## spinel CdAl₂O₄
PBE results
V/N: 10.9 Å^3/atom